Relaxed structures from a DFT study of these cases:
- C on O's site with added H near the interface of amorphous Al2O3 on β-Ga2O3(-201)
- C on O's site near the interface of amorphous Al2O3 on β-Ga2O3(-201)

They can include metastable forms and reference structures, such as a clean host or a free molecule. Learned potentials proposed many of the starting structures, and made any amorphous part.

A periodic cell (Al48CGa60HO161, charge -1), relaxed in r2SCAN:
271
Lattice="10.5862 0 0 0.3246 10.5813 0 0 0 25.3893" pbc="T T T"
Al 0.461 9.935 0.029
Ga 5.969 8.681 0.126
Ga 3.679 6.657 0.221
Ga 9.878 2.255 0.347
Ga 7.828 0.145 0.418
Ga 1.691 4.234 0.45
O 3.381 4.854 0.822
O 5.45 6.938 0.782
O 7.608 9.074 1.03
O 0.985 2.668 1.084
O 0.401 5.516 1.069
O 4.764 9.952 1.102
O 9.593 0.468 1.175
O 3.881 1.91 1.241
O 6.205 4.021 1.163
O 8.39 6.133 1.16
O 6.652 1.435 1.264
O 2.609 7.694 1.28
O 10.492 8.491 1.303
O 1.851 10.428 1.31
O 8.807 3.389 1.4
Ga 6.458 5.881 2.025
Ga 4.343 3.76 2.093
Ga 2.08 1.599 2.232
Ga 1.043 7.186 2.249
Ga 8.694 8.021 2.181
Ga 3.214 9.273 2.171
Ga 5.069 0.791 2.426
Ga 7.272 2.897 2.488
Ga 9.383 4.946 2.481
Ga 10.847 10.11 2.628
O 4.941 5.308 3.129
O 7.124 7.358 3.147
O 2.765 3.21 3.16
O 3.317 0.381 3.297
O 5.505 2.525 3.334
O 9.899 6.716 3.252
O 7.669 4.638 3.357
O 2.082 6.022 3.416
O 4.295 8.177 3.404
O 1.492 8.829 3.403
O 9.262 9.444 3.443
O 0.634 1.075 3.48
O 6.464 10.245 3.494
O 8.338 1.756 3.582
O 10.533 3.921 3.552
Ga 3.788 6.492 3.967
Ga 5.991 8.528 4.016
Ga 10.017 2.261 4.149
Ga 1.665 4.355 4.078
Ga 7.799 0.096 4.152
Ga 9.758 6.888 5.132
Ga 3.193 0.519 5.163
Ga 5.378 2.65 5.201
Ga 7.566 4.771 5.215
Ga 1.38 8.954 5.252
O 4.903 0.952 5.692
O 7.085 3.076 5.725
O 9.28 5.204 5.701
O 0.864 7.267 5.715
O 3.074 9.42 5.725
O 4.225 3.843 5.942
O 1.502 4.486 5.935
O 6.408 5.96 5.941
O 3.671 6.6 5.864
O 8.604 8.061 5.926
O 5.862 8.7 5.886
O 7.69 0.259 5.981
O 2.066 1.721 5.96
O 9.883 2.395 5.986
O 10.792 10.175 5.959
Ga 4.098 8.346 6.938
Ga 0.508 1.135 6.991
Ga 8.113 2.033 7.005
Ga 2.687 3.248 6.994
Ga 10.299 4.149 6.983
Ga 4.861 5.377 6.963
Ga 1.901 6.234 6.962
Ga 7.057 7.488 6.962
Ga 9.235 9.592 6.984
Ga 6.255 10.481 6.964
O 2.526 7.783 7.943
O 4.704 9.892 7.94
O 9.323 0.785 7.978
O 6.549 1.446 7.974
O 0.925 2.903 7.994
O 8.733 3.593 7.971
O 3.111 5.022 7.989
O 0.351 5.666 7.992
O 5.279 7.122 7.974
O 7.456 9.227 7.962
O 1.555 0.056 8.197
O 3.743 2.178 8.205
O 5.907 4.305 8.209
O 8.095 6.417 8.197
O 10.294 8.503 8.164
Ga 3.251 0.495 8.779
Ga 5.423 2.63 8.811
Ga 7.589 4.756 8.82
Ga 9.78 6.854 8.799
Ga 1.382 8.962 8.778
Ga 9.171 0.949 9.844
Ga 7.313 9.391 9.832
Ga 0.782 3.049 9.864
Ga 2.98 5.157 9.867
Ga 5.17 7.266 9.852
O 9.071 9.778 10.285
O 0.292 1.359 10.39
O 2.491 3.47 10.396
O 4.676 5.591 10.426
O 6.863 7.703 10.406
O 5.752 0.01 10.463
O 8.024 2.231 10.481
O 3.079 0.641 10.622
O 10.216 4.266 10.607
O 3.982 8.446 10.592
O 1.244 9.089 10.626
O 5.285 2.784 10.666
O 7.475 4.938 10.67
O 1.824 6.347 10.65
O 9.673 7.005 10.653
Ga 1.337 0.288 11.633
Ga 6.452 1.567 11.636
Ga 8.664 3.662 11.648
Ga 4.64 9.993 11.619
Ga 3.504 2.417 11.679
Ga 5.696 4.559 11.725
Ga 0.251 5.778 11.683
Ga 7.885 6.648 11.716
Ga 2.447 7.884 11.658
Ga 10.07 8.755 11.688
H 8.292 10.524 11.786
O 1.954 1.827 12.637
O 10.742 10.29 12.65
C 7.546 0.421 12.661
O 4.626 1.176 12.713
O 6.931 3.397 12.734
O 4.117 3.972 12.666
O 6.31 6.095 12.708
O 8.527 8.141 12.685
O 2.875 9.607 12.664
O 9.731 2.625 12.833
O 9.127 5.417 12.773
O 0.686 7.536 12.78
O 5.643 8.897 12.828
O 1.299 4.7 12.852
O 3.445 6.851 12.948
Ga 9.194 0.933 13.364
Ga 0.818 3.027 13.404
Ga 7.343 9.382 13.427
Ga 2.961 5.162 13.462
Ga 5.139 7.281 13.476
Al 2.799 9.736 14.43
Al 4.67 1.201 14.503
Al 6.894 3.376 14.519
Al 9.139 5.486 14.591
Al 0.559 7.646 14.59
O 6.308 1.746 14.987
O 4.457 10.146 14.96
O 8.543 3.866 15.095
O 0.189 5.976 15.119
O 1.315 0.247 15.169
O 9.131 1.024 15.234
O 0.76 2.935 15.24
O 5.668 4.514 15.217
O 2.167 8.237 15.154
O 2.885 5.05 15.274
O 8.015 6.66 15.33
O 5.324 7.358 15.329
O 7.258 9.447 15.301
O 3.539 2.304 15.365
O 9.997 8.757 15.409
Al 6.431 6.057 15.918
Al 1.871 1.722 16.021
Al 7.32 0.658 16.107
Al 4.069 3.893 16.095
Al 9.645 2.712 16.215
Al 5.573 9.041 16.174
Al 10.513 10.36 16.178
Al 1.353 5.147 16.44
Al 8.455 8.294 16.416
Al 2.349 8.305 16.952
O 5.66 0.124 17.084
O 7.971 2.233 17.108
O 0.135 1.38 17.152
O 10.471 4.177 17.193
O 8.736 10.196 17.242
O 3.954 9.041 17.274
O 2.641 4.163 17.435
O 6.918 5.239 17.403
O 1.514 6.779 17.351
O 6.745 8.059 17.359
O 1.05 9.446 17.467
O 2.625 1.035 17.561
O 5.089 3.508 17.675
O 9.311 7.191 17.708
Al 4.106 0.135 17.921
Al 6.968 3.403 18.098
Al 1.1 0.418 18.29
Al 8.198 5.949 18.358
Al 3.803 4.11 18.724
Al 0.327 7.428 18.68
Al 7.793 0.559 18.797
Al 10.21 4.109 18.92
O 8.458 4.263 18.998
Al 6.628 8.276 19.118
O 6.615 1.922 19.192
O 10.709 5.749 19.56
O 2.102 7.904 19.644
O 4.364 0.44 19.679
O 4.17 5.555 19.669
O 7.48 6.808 19.728
O 4.925 8.336 19.727
O 7.541 9.645 19.705
O 9.134 0.694 19.893
O 0.454 2.882 19.875
O 10.297 8.586 19.925
O 1.165 0.174 19.964
O 3.483 2.94 20.014
Al 3.608 7.172 20.116
Al 5.206 2.063 20.29
Al 1.933 3.07 20.827
Al 4.407 9.709 20.803
Al 10.521 1.278 20.897
Al 1.226 9.103 20.853
Al 9.048 9.614 20.855
O 5.81 3.718 20.989
Al 5.027 5.296 21.347
Al 0.327 5.824 21.305
Al 7.986 6.496 21.395
O 1.664 4.661 21.68
O 9.24 5.24 21.844
O 4.085 6.859 21.807
O 2.91 9.428 21.779
O 8.639 8.035 21.927
O 10.595 10.243 21.922
O 5.387 1.475 21.991
O 1.572 1.825 21.964
O 0.899 7.325 22.01
O 6.407 6.238 22.082
O 5.538 9.316 22.095
O 9.492 2.211 22.241
O 8.139 10.552 22.322
Al 6.156 0.069 22.751
Al 5.607 3.136 22.775
O 4.291 4.413 22.784
Al 5.481 7.64 22.83
Al 8.89 3.737 22.899
Al 9.26 0.644 23.213
Al 2.647 4.759 23.179
O 7.194 3.704 23.503
Al 3.103 9.408 23.565
Al 1.738 1.717 23.685
Al 0.976 7.369 23.741
Al 8.624 8.289 23.675
O 6.915 7.96 23.996
O 3.056 0.529 24.11
O 2.062 3.404 24.159
O 2.191 6.132 24.222
O 9.862 7.038 24.244
O 4.266 8.155 24.194
O 1.524 8.95 24.266
O 0.237 1.024 24.361
O 5.274 2.417 24.42
O 9.758 4.143 24.409
O 9.412 9.725 24.403
O 6.202 10.496 24.508
O 8.26 1.668 24.679
Al 4.493 0.968 25.154
Al 6.825 2.88 25.158
Al 9.584 5.652 25.299

A periodic cell (Al48CGa60HO161, charge +1), relaxed in r2SCAN:
271
Lattice="10.5862 0 0 0.3246 10.5813 0 0 0 25.3893" pbc="T T T"
Al 0.465 9.918 0.039
Ga 5.965 8.68 0.129
Ga 3.676 6.655 0.221
Ga 7.831 0.139 0.435
Ga 9.879 2.246 0.364
Ga 1.692 4.228 0.455
O 3.382 4.85 0.816
O 5.447 6.938 0.78
O 7.606 9.068 1.031
O 0.989 2.661 1.087
O 0.401 5.508 1.076
O 4.761 9.952 1.101
O 9.591 0.463 1.186
O 3.884 1.909 1.236
O 6.209 4.011 1.151
O 8.389 6.129 1.166
O 6.65 1.433 1.257
O 2.608 7.691 1.281
O 10.491 8.485 1.31
O 1.849 10.423 1.315
O 8.824 3.384 1.418
Ga 6.463 5.882 2.016
Ga 4.346 3.759 2.086
Ga 2.082 1.597 2.236
Ga 1.045 7.181 2.248
Ga 8.695 8.019 2.187
Ga 3.215 9.271 2.168
Ga 5.071 0.792 2.42
Ga 7.276 2.898 2.48
Ga 9.39 4.942 2.486
Ga 10.847 10.109 2.637
O 4.948 5.306 3.121
O 2.771 3.209 3.163
O 7.127 7.355 3.151
O 3.321 0.384 3.296
O 5.513 2.525 3.333
O 9.904 6.711 3.26
O 7.674 4.633 3.361
O 2.083 6.029 3.429
O 4.295 8.185 3.41
O 1.494 8.827 3.407
O 0.634 1.074 3.493
O 9.261 9.442 3.455
O 6.461 10.253 3.502
O 8.332 1.764 3.598
O 10.533 3.926 3.577
Ga 3.797 6.493 3.954
Ga 5.995 8.531 4.008
Ga 1.671 4.357 4.074
Ga 7.798 0.1 4.152
Ga 10.014 2.263 4.153
Ga 9.771 6.882 5.13
Ga 3.204 0.528 5.152
Ga 5.394 2.653 5.192
Ga 7.577 4.767 5.211
Ga 1.394 8.958 5.247
O 4.907 0.965 5.713
O 9.281 5.209 5.734
O 3.081 9.436 5.741
O 7.09 3.083 5.761
O 0.861 7.284 5.751
O 4.245 3.851 5.942
O 1.512 4.5 5.94
O 6.425 5.962 5.94
O 3.688 6.608 5.86
O 8.623 8.051 5.946
O 5.882 8.704 5.889
O 7.695 0.263 5.993
O 2.079 1.728 5.965
O 9.88 2.397 6.003
O 10.799 10.172 5.971
Ga 4.88 5.385 6.947
Ga 4.124 8.345 6.919
Ga 0.509 1.146 6.973
Ga 8.12 2.038 7.026
Ga 2.7 3.267 6.971
Ga 10.302 4.153 6.993
Ga 1.923 6.234 6.952
Ga 7.072 7.48 6.952
Ga 9.241 9.595 6.969
Ga 6.274 10.486 6.959
O 2.549 7.782 7.94
O 4.737 9.888 7.947
O 9.321 0.779 8.009
O 6.565 1.447 8.016
O 0.939 2.921 7.99
O 8.757 3.577 8.042
O 3.139 5.04 7.99
O 0.37 5.663 8.023
O 5.303 7.122 7.974
O 7.48 9.224 7.974
O 1.55 0.068 8.175
O 3.749 2.213 8.205
O 5.921 4.334 8.234
O 8.094 6.416 8.227
O 10.26 8.545 8.229
Ga 3.256 0.511 8.685
Ga 1.394 8.963 8.721
Ga 5.428 2.66 8.792
Ga 9.786 6.859 8.776
Ga 7.604 4.757 8.86
Ga 0.809 3.078 9.841
Ga 5.22 7.229 9.842
Ga 7.371 9.351 9.821
Ga 9.213 0.939 9.865
Ga 3.036 5.186 9.857
O 0.332 1.378 10.353
O 2.517 3.509 10.391
O 6.901 7.688 10.43
O 3.122 0.632 10.533
O 4.719 5.584 10.486
O 9.004 9.869 10.493
O 6.184 10.569 10.513
O 1.855 6.37 10.644
O 4.048 8.433 10.584
O 1.264 9.094 10.576
O 8.089 2.151 10.665
O 5.357 2.778 10.681
O 10.266 4.211 10.748
O 7.517 4.899 10.729
O 9.683 7.015 10.653
Ga 1.417 0.287 11.472
Ga 6.501 1.478 11.531
Ga 3.557 2.45 11.608
Ga 2.484 7.9 11.61
Ga 10.095 8.747 11.642
Ga 4.663 9.99 11.557
Ga 0.284 5.822 11.671
Ga 7.919 6.652 11.727
Ga 8.702 3.624 11.797
Ga 5.799 4.542 11.821
O 1.979 1.866 12.543
O 4.542 1.125 12.615
O 2.886 9.615 12.58
O 10.797 10.276 12.555
O 4.17 3.974 12.677
O 6.356 6.144 12.741
O 8.562 8.208 12.704
O 9.192 5.46 12.786
O 0.679 7.599 12.793
O 5.739 8.993 12.823
O 7.088 3.5 12.933
O 1.39 4.851 12.876
O 9.867 2.522 12.966
O 3.491 6.951 12.966
C 7.193 0.799 13.224
H 8.159 1.266 13.272
Ga 0.95 3.175 13.27
Ga 5.204 7.376 13.433
Ga 7.451 9.458 13.429
Ga 3.084 5.241 13.454
Ga 10.223 0.887 13.826
Al 2.771 9.73 14.324
Al 4.622 1.117 14.352
O 6.458 1.37 14.454
Al 9.205 5.526 14.576
Al 0.498 7.746 14.604
Al 7.083 3.273 14.767
O 1.342 0.446 14.863
O 4.394 10.11 14.898
O 8.774 3.907 15.13
O 0.214 6.07 15.13
O 0.928 2.977 15.163
O 5.714 4.434 15.214
O 2.074 8.363 15.18
O 9.2 1.061 15.307
O 3.696 2.313 15.305
O 2.961 5.114 15.265
O 7.985 6.62 15.296
O 5.319 7.357 15.309
O 7.266 9.41 15.339
O 9.902 8.821 15.526
Al 6.381 6.005 15.842
Al 2.045 1.765 15.873
Al 7.115 0.634 16.146
Al 9.934 2.864 16.114
Al 4.106 3.931 16.093
Al 5.513 9.015 16.171
Al 8.356 8.118 16.345
Al 1.423 5.262 16.434
O 7.272 2.45 16.492
Al 10.194 10.409 16.519
O 5.517 0.183 16.932
Al 2.26 8.421 16.988
O 10.593 1.507 17.223
O 10.595 4.242 17.161
O 3.897 9.083 17.266
O 2.643 4.223 17.399
O 6.824 5.301 17.391
O 1.468 6.872 17.353
O 6.721 8.122 17.381
O 1.005 9.64 17.441
O 8.581 10.502 17.378
O 2.594 1.103 17.461
O 5.012 3.539 17.692
O 9.256 7.151 17.692
Al 4.046 0.162 17.891
Al 6.835 3.427 17.944
Al 1.082 0.602 18.299
Al 8.161 5.893 18.347
Al 3.743 4.149 18.737
Al 0.276 7.37 18.725
O 8.462 4.146 18.767
Al 10.229 4.077 18.871
Al 7.715 0.517 19.007
O 6.619 1.931 19.077
Al 6.606 8.223 19.154
O 4.363 0.451 19.625
O 10.653 5.715 19.563
O 2.068 7.916 19.619
O 4.121 5.575 19.678
O 7.476 6.745 19.734
O 4.897 8.334 19.718
O 0.461 2.859 19.844
O 7.5 9.589 19.791
O 1.157 0.2 19.942
O 10.271 8.586 19.905
O 9.11 0.676 19.975
O 3.451 2.933 19.987
Al 3.568 7.191 20.143
Al 5.201 2.095 20.246
Al 1.921 3.058 20.84
Al 1.221 9.115 20.832
Al 4.414 9.726 20.79
Al 10.52 1.261 20.946
O 5.797 3.723 20.939
Al 9.056 9.564 20.933
Al 5.002 5.298 21.342
Al 0.297 5.788 21.322
Al 7.968 6.468 21.424
O 1.643 4.642 21.677
O 2.908 9.428 21.748
O 9.212 5.198 21.829
O 4.064 6.858 21.818
O 5.416 1.463 21.929
O 8.644 7.999 21.947
O 10.611 10.207 21.934
O 1.554 1.81 21.968
O 0.882 7.297 21.991
O 6.38 6.232 22.083
O 5.533 9.315 22.082
O 9.492 2.189 22.255
O 8.144 10.524 22.346
O 4.269 4.38 22.745
Al 6.153 0.06 22.753
Al 5.598 3.119 22.751
Al 5.466 7.641 22.84
Al 8.88 3.71 22.917
Al 9.255 0.632 23.25
Al 2.637 4.748 23.18
O 7.177 3.683 23.482
Al 3.092 9.401 23.551
Al 1.73 1.709 23.697
Al 0.97 7.357 23.729
Al 8.617 8.271 23.704
O 6.905 7.953 23.994
O 3.048 0.519 24.097
O 2.053 3.396 24.158
O 2.188 6.125 24.213
O 9.86 7.021 24.244
O 4.256 8.156 24.189
O 1.517 8.939 24.253
O 0.232 1.012 24.369
O 5.26 2.393 24.389
O 9.747 4.135 24.413
O 9.414 9.71 24.416
O 6.189 10.486 24.502
O 8.258 1.66 24.681
Al 6.802 2.86 25.147
Al 4.479 0.953 25.151
Al 9.583 5.641 25.308

A periodic cell (Al48CGa60HO161, charge +1), relaxed in r2SCAN:
271
Lattice="10.5862 0 0 0.3246 10.5813 0 0 0 25.3893" pbc="T T T"
Al 0.469 9.932 0.034
Ga 5.972 8.679 0.125
Ga 3.675 6.667 0.213
Ga 9.878 2.264 0.348
Ga 7.834 0.143 0.43
Ga 1.683 4.249 0.425
O 3.371 4.866 0.828
O 5.441 6.949 0.8
O 0.98 2.69 1.093
O 0.391 5.525 1.08
O 7.595 9.085 1.056
O 4.761 9.958 1.111
O 9.59 0.479 1.19
O 3.876 1.918 1.235
O 6.198 4.019 1.158
O 8.377 6.13 1.168
O 6.648 1.431 1.277
O 2.607 7.697 1.289
O 10.477 8.504 1.325
O 1.848 10.438 1.318
O 8.81 3.385 1.427
Ga 6.451 5.887 2.021
Ga 4.333 3.768 2.071
Ga 2.072 1.613 2.226
Ga 1.027 7.196 2.233
Ga 8.682 8.038 2.198
Ga 3.205 9.288 2.16
Ga 5.064 0.796 2.411
Ga 7.263 2.902 2.476
Ga 9.364 4.956 2.48
Ga 10.827 10.126 2.635
O 4.928 5.314 3.135
O 2.763 3.22 3.175
O 7.114 7.367 3.165
O 3.314 0.405 3.303
O 5.494 2.537 3.329
O 9.877 6.731 3.262
O 7.648 4.639 3.367
O 2.053 6.053 3.427
O 4.277 8.211 3.42
O 1.478 8.848 3.408
O 0.617 1.092 3.486
O 9.239 9.473 3.477
O 6.435 10.28 3.545
O 8.299 1.79 3.637
O 10.502 3.948 3.58
Ga 3.768 6.517 3.924
Ga 1.644 4.376 4.043
Ga 5.98 8.546 4.008
Ga 9.998 2.279 4.143
Ga 7.774 0.125 4.183
Ga 9.73 6.915 5.124
Ga 3.174 0.561 5.15
Ga 5.343 2.691 5.162
Ga 7.53 4.793 5.209
Ga 1.36 8.986 5.24
O 9.23 5.245 5.734
O 4.866 1.022 5.769
O 7.016 3.118 5.809
O 3.629 6.657 5.844
O 0.816 7.321 5.758
O 3.04 9.478 5.758
O 2.005 1.757 5.908
O 1.457 4.54 5.915
O 6.383 6.033 5.885
O 8.584 8.108 5.925
O 5.844 8.757 5.898
O 7.617 0.339 6.049
O 9.833 2.42 5.996
O 4.206 3.873 5.962
O 10.751 10.2 5.954
Ga 2.586 3.307 6.911
Ga 4.811 5.489 6.875
Ga 7.038 7.52 6.931
Ga 4.069 8.4 6.943
Ga 0.479 1.163 6.951
Ga 8.098 2.073 7.023
Ga 10.251 4.184 6.986
Ga 1.871 6.272 6.959
Ga 9.224 9.609 6.976
Ga 6.216 10.481 6.96
O 9.29 0.79 7.991
O 0.867 2.936 7.98
O 8.69 3.615 8.005
O 3.089 5.059 7.983
O 0.333 5.687 8.008
O 5.261 7.191 7.965
O 2.511 7.809 7.96
O 7.458 9.264 7.978
O 4.691 9.942 7.97
O 3.58 2.215 8.124
O 5.885 4.49 8.129
O 1.5 0.074 8.181
O 6.47 1.559 8.233
O 8.091 6.48 8.188
O 10.246 8.564 8.239
Ga 5.155 2.923 8.559
Ga 3.184 0.523 8.751
Ga 7.573 4.833 8.801
Ga 9.782 6.876 8.812
Ga 1.37 8.976 8.792
Ga 9.375 0.832 9.837
Ga 5.144 7.257 9.847
Ga 7.439 9.198 9.83
Ga 0.805 3.089 9.852
Ga 2.976 5.183 9.866
Ga 6.538 1.49 10.258
O 0.417 1.366 10.377
O 2.517 3.483 10.387
O 4.681 5.579 10.432
O 6.868 7.592 10.405
O 5.269 2.805 10.464
O 9.034 9.828 10.463
O 6.228 10.412 10.533
O 3.138 0.637 10.59
O 8.21 2.083 10.552
O 10.217 4.268 10.625
O 7.483 4.89 10.649
O 3.998 8.459 10.616
O 1.241 9.119 10.647
O 1.818 6.374 10.653
O 9.665 7.028 10.673
Ga 1.354 0.293 11.677
Ga 3.54 2.386 11.664
Ga 8.669 3.684 11.686
Ga 5.752 4.54 11.742
Ga 0.267 5.786 11.686
Ga 2.458 7.89 11.67
Ga 10.091 8.752 11.733
Ga 4.634 10.01 11.657
Ga 7.897 6.653 11.765
H 6.716 1.241 12.49
O 1.968 1.834 12.619
O 4.17 3.933 12.629
O 10.649 10.359 12.622
O 4.528 1.089 12.69
O 7.042 3.501 12.744
O 6.327 6.1 12.718
O 8.483 8.251 12.661
O 2.837 9.597 12.679
O 9.763 2.617 12.803
O 1.332 4.702 12.841
O 9.166 5.485 12.773
O 0.688 7.569 12.812
O 5.668 8.881 12.8
O 3.461 6.84 12.948
C 7.222 0.77 13.306
Ga 9.155 0.978 13.37
Ga 0.845 3.03 13.395
Ga 3.01 5.129 13.442
Ga 7.314 9.424 13.445
Ga 5.152 7.277 13.484
Al 4.665 1.098 14.431
Al 7.047 3.363 14.492
Al 2.83 9.688 14.452
O 6.557 1.472 14.559
Al 9.218 5.5 14.592
Al 0.614 7.634 14.636
O 4.507 10.052 14.918
O 8.687 3.861 15.025
O 0.263 5.958 15.118
O 1.374 0.234 15.166
O 9.208 0.975 15.242
O 0.834 2.914 15.224
O 5.765 4.388 15.217
O 2.217 8.207 15.194
O 2.966 5.001 15.253
O 8.061 6.631 15.328
O 5.374 7.306 15.331
O 7.328 9.39 15.326
O 3.661 2.241 15.358
O 10.04 8.738 15.445
Al 6.48 5.992 15.889
Al 1.934 1.709 16.018
Al 4.127 3.846 16.099
Al 7.391 0.598 16.156
Al 9.707 2.709 16.186
Al 5.615 9 16.187
Al 10.6 10.345 16.18
Al 1.413 5.122 16.444
Al 8.489 8.242 16.433
O 7.85 2.314 16.846
O 5.665 0.198 16.949
Al 2.397 8.289 17.01
O 0.159 1.382 17.154
O 10.523 4.152 17.178
O 4.014 9.045 17.273
O 8.751 10.223 17.314
O 2.687 4.114 17.409
O 6.938 5.231 17.398
O 1.55 6.751 17.356
O 6.778 8.082 17.387
O 1.111 9.463 17.465
O 2.662 1.041 17.558
O 5.119 3.474 17.677
O 9.338 7.148 17.711
Al 4.155 0.15 17.891
Al 6.985 3.37 18.046
Al 1.135 0.434 18.307
Al 8.238 5.892 18.366
Al 3.827 4.073 18.728
Al 0.353 7.371 18.703
Al 7.813 0.444 18.899
Al 10.252 4.056 18.908
O 8.494 4.181 18.934
O 6.684 1.863 19.136
Al 6.647 8.202 19.154
O 4.436 0.399 19.646
O 10.719 5.7 19.56
O 2.127 7.874 19.62
O 4.183 5.52 19.668
O 7.515 6.737 19.738
O 4.942 8.284 19.737
O 7.556 9.563 19.768
O 9.161 0.639 19.945
O 0.493 2.83 19.862
O 10.325 8.544 19.93
O 1.193 0.144 19.972
O 3.515 2.889 20.002
Al 3.619 7.132 20.135
Al 5.267 2.03 20.266
Al 1.968 3.028 20.828
Al 4.44 9.679 20.79
Al 10.555 1.238 20.927
Al 1.257 9.071 20.851
Al 9.091 9.545 20.909
O 5.848 3.682 20.958
Al 5.052 5.258 21.339
Al 0.346 5.777 21.31
Al 8.008 6.45 21.418
O 1.69 4.623 21.668
O 9.262 5.194 21.848
O 4.094 6.811 21.821
O 2.937 9.393 21.765
O 8.669 7.986 21.945
O 10.629 10.195 21.948
O 5.437 1.437 21.966
O 1.586 1.792 21.968
O 0.925 7.284 22.002
O 6.421 6.208 22.086
O 5.554 9.283 22.095
O 9.512 2.176 22.255
O 8.165 10.494 22.353
Al 6.175 0.029 22.757
Al 5.628 3.097 22.756
O 4.306 4.36 22.754
Al 5.491 7.608 22.836
Al 8.906 3.702 22.91
Al 9.278 0.617 23.232
Al 2.672 4.739 23.167
O 7.204 3.682 23.493
Al 3.107 9.39 23.557
Al 1.746 1.703 23.692
Al 0.982 7.349 23.735
Al 8.631 8.278 23.689
O 6.924 7.94 24.007
O 3.06 0.509 24.107
O 2.073 3.392 24.155
O 2.195 6.106 24.222
O 4.269 8.135 24.196
O 9.871 7.025 24.251
O 1.531 8.931 24.271
O 0.245 1.013 24.375
O 5.279 2.394 24.406
O 9.759 4.121 24.432
O 9.421 9.71 24.43
O 6.2 10.477 24.513
O 8.26 1.662 24.69
Al 4.489 0.958 25.147
Al 6.819 2.872 25.147
Al 9.576 5.646 25.304
